First-principles data

DFT (LDA) predicts that Fe2CoNiGe8 (space group Immm) (+1.6% biaxial strain in the (010) plane) has a magnetization M of 0.09 μB/atom.

MACE-MPA-0 (machine-learned potential) predicts that Mn₅Ni₆Si (space group Immm) has a lowest optical phonon frequency at Γ (imaginary shown as negative) of 80.26 cm⁻¹.

PET-MAD-S 1.6+D3(BJ) (machine-learned potential) predicts that RaSnF₆ (space group R3̄) has a K_0 of 46 GPa.

DFT (LDA) gives BaYSe₂F (space group P4/mmm) (remark: without LO-TO splitting) a maximum zone-center phonon frequency (no LO-TO splitting) of 471 cm⁻¹.

HSE06+D3 gives C₁₄H₄Te₁₂ (space group P2₁) a computed lowest direct bandgap of 1.312 eV and a hole effective mass (harmonic mean over directions) of 0.844 m_e.

DFT-r2SCAN gives PtHgF₆ (space group R3̄) a computed lowest direct bandgap of 2.269 eV.

MACE-MPA-0 (machine-learned potential) predicts that Cu4In3Sn3 (space group P3m1) has a formation energy of 0.01 eV/atom.

DFT (LDA) gives Ge2SiN4 (space group Fd-3m) (-2.25% biaxial strain in the (001) plane) a cell volume per atom of 8.9 Å³ per atom.

SevenNet-0 (machine-learned potential) predicts that MgGd3O (space group R-3m) has a cell volume per atom of 23.4 Å³ per atom.

BEEF-vdW predicts that SrCoPdO₆ (space group P3̄1m) has a cell volume per atom of 13.7 Å³ per atom.

AM05 predicts that P₉Se₄S₂ (space group P1̄) (on the lattice of As9Se4S2) has a density of states N(E) averaged over approximately E_F ± 0.4 eV of 0.377 states/eV per atom.

PBEsol+DMFT gives Na₂LiVH₆ (space group Fm3̄m) a maximum dynamically screened moment of a d shell in the paramagnetic state of 2.132 Bohr magnetons and a maximum instantaneous local moment of a d shell of 2.408 Bohr magnetons.